DFT results

monoclinic Sr2PbMnO6 (space group P21/c) | r²SCAN+U | effective density of states for holes at room temperature 5.1e+20 per cm³ | spacing between the uppermost valence band and the next one of like spin 0.00 eV | depth of the opposite-spin valence-band top below the VBM 0.03 eV
triclinic C20H20Cl2CoN4O10 (space group P-1) | r²SCAN+rVV10 | effective density of states for holes at room temperature 8.1e+20 per cm³ | spacing between the uppermost valence band and the next one of like spin 0.03 eV | depth of the opposite-spin valence-band top below the VBM 0.39 eV
rhombohedral Cs2LiMo3F12 (space group R-3m) | r²SCAN+U | effective density of states for holes at room temperature 3.9e+20 per cm³ | spacing between the uppermost valence band and the next one of like spin 0.00 eV | depth of the opposite-spin valence-band top below the VBM 2.68 eV
monoclinic YFeCrO5 (space group P21/c) | r²SCAN+U | effective density of states for holes at room temperature 2.9e+19 per cm³ | spacing between the uppermost valence band and the next one of like spin 0.12 eV | depth of the opposite-spin valence-band top below the VBM 0.32 eV